Crystal; Space group; System; measured; Theory; Result
L12 TiAl3; Pm-3m; +3% shear strain between [110] and [001]; unstrained TiAl3 (phase not stated): band gap 0 eV (metallic, no gap); hybrid DFT (HSE06); calculated Eg 0.00 eV
rubidium barium cadmium oxide Rb2BaCd2O4; C2/m; keeping the Cs2BaCd2O4 lattice; -; hybrid DFT (HSE06); calculated lowest direct band-gap energy E_dir 2.668 eV
ZnO; F-43m; -1.6% uniaxial strain along [110]; unstrained ZnO (zinc blende, F-43m): band gap 3.27 eV; hybrid DFT (HSE06); calculated Eg 2.35 eV
AtCl3; Cmc21; +3.6% shear strain between [100] and [001]; -; r²SCAN+D3(BJ); "average nearest-neighbor distance 2.535 angstrom; shortest center-to-vertex distance in the At coordination polyhedron 2.460 angstrom; first-shell At bond distance (max.) 2.768 angstrom"